Simulation summary

Within DFT (r2SCAN), hexagonal TiIrAl in No. 194 is found to have an ε2^inter(0.5 eV) of 79, an ε2^inter(0.75 eV) of 54, an ε2^inter(1 eV) of 45, an ε2^inter(1.25 eV) of 41, an ε2^inter(1.5 eV) of 30 and an ε2^inter(2 eV) of 21.
Within DFT (r2SCAN), Pd5Ga3 in Pbam is found to have an ε2^inter(3 eV) of 10 and an ε2^inter(5 eV) of 7.2.
Ba3Ge2Si2 in C2/m was studied in DFT (r2SCAN), where its ε2^inter(0.5 eV) equals 40, its ε2^inter(0.75 eV) equals 24, its ε2^inter(1 eV) equals 17, its ε2^inter(1.25 eV) equals 13, its ε2^inter(1.5 eV) equals 9.6 and its ε2^inter(2 eV) equals 10.
Within DFT (r2SCAN), hexagonal Zr3Ta3FeGa2 in No. 189 is found to have an ε2^inter(0.5 eV) of 49, an ε2^inter(0.75 eV) of 40, an ε2^inter(1 eV) of 36, an ε2^inter(1.25 eV) of 23, an ε2^inter(1.5 eV) of 25 and an ε2^inter(2 eV) of 17.
tetragonal YMg4Au2 in No. 136 was studied in DFT (r2SCAN), where its ε2^inter(0.5 eV) equals 90, its ε2^inter(0.75 eV) equals 70, its ε2^inter(1 eV) equals 40, its ε2^inter(1.25 eV) equals 31, its ε2^inter(1.5 eV) equals 29 and its ε2^inter(2 eV) equals 13.
hexagonal La3HfBi5 in No. 193 was studied in r²SCAN+rVV10, where its ε2^inter(0.5 eV) equals 27, its ε2^inter(0.75 eV) equals 27, its ε2^inter(1 eV) equals 19, its ε2^inter(1.25 eV) equals 16, its ε2^inter(1.5 eV) equals 20 and its ε2^inter(2 eV) equals 21.
Within DFT (r2SCAN), HfZrZnAl in I-4m2 is found to have an ε2^inter(0.5 eV) of 56, an ε2^inter(0.75 eV) of 49, an ε2^inter(1 eV) of 36, an ε2^inter(1.25 eV) of 23, an ε2^inter(1.5 eV) of 20 and an ε2^inter(2 eV) of 18.
Within DFT (r2SCAN), monoclinic La2RuCu2 in No. 12 is found to have an ε2^inter(3 eV) of 14 and an ε2^inter(5 eV) of 5.9.
Within DFT (r2SCAN), rhombohedral LaAu9Sn2 in No. 166 is found to have an ε2^inter(0.5 eV) of 112, an ε2^inter(0.75 eV) of 68, an ε2^inter(1 eV) of 57, an ε2^inter(1.25 eV) of 30, an ε2^inter(1.5 eV) of 21 and an ε2^inter(2 eV) of 20.
hexagonal PtPb in No. 194 was studied in DFT (r2SCAN), where its ε2^inter(0.5 eV) equals 25, its ε2^inter(0.75 eV) equals 28, its ε2^inter(1 eV) equals 38, its ε2^inter(1.25 eV) equals 31, its ε2^inter(1.5 eV) equals 31 and its ε2^inter(2 eV) equals 15.
monoclinic Ca3CuAu in No. 12 was studied in DFT (r2SCAN), where its ε2^inter(0.5 eV) equals 82, its ε2^inter(0.75 eV) equals 49, its ε2^inter(1 eV) equals 29, its ε2^inter(1.25 eV) equals 22, its ε2^inter(1.5 eV) equals 15 and its ε2^inter(2 eV) equals 6.8.
Within DFT (r2SCAN), cubic Hf3AuC in No. 221 is found to have an ε2^inter(0.5 eV) of 7.5, an ε2^inter(0.75 eV) of 4.5, an ε2^inter(1 eV) of 10, an ε2^inter(1.25 eV) of 13, an ε2^inter(1.5 eV) of 17 and an ε2^inter(2 eV) of 12.